Calculated properties

1. ZnNi5 (P-62m): r²SCAN E_f -0.03 eV/atom
2. ScFe2AlO6 (P4/mmm): r²SCAN E_f -1.59 eV/atom
3. ZrSi3C2Ge2 (#115): HSE06 (remark: doubtful: it includes the strain energy of another functional's geometry) E_f 0.04 eV/atom
4. Zr3TaPt4Pd8 (#139): GAM E_f -0.63 eV/atom
5. HfZrTaS6 (#8): vdW-DF-C09 (remark: doubtful: it includes the strain energy of another functional's geometry) E_f -1.64 eV/atom
6. BiSb3P4Te4 (P1): vdW-DF2 (remark: doubtful: it relaxed to a cell whose proportions differ from the given one's by over 8%) E_f 0.07 eV/atom
7. CaBi2SiO6 (#146): SCAN (remark: doubtful: it includes the strain energy of another functional's geometry) E_f -2.10 eV/atom
8. CaNbNO2 (#140): GAM E_f -1.76 eV/atom
9. Cd2Pb2Sb3P (C2): HSE06 (remark: doubtful: it includes the strain energy of another functional's geometry) E_f 0.03 eV/atom
10. Ca2Mg5Si3 (#99): PET-MAD-S 1.6 (machine-learned potential) E_f -0.28 eV/atom
11. Sc4PbAsTe2 (#10): PBEsol E_f -1.07 eV/atom
12. Bi2STeH2 (#164): r²SCAN E_f 0.16 eV/atom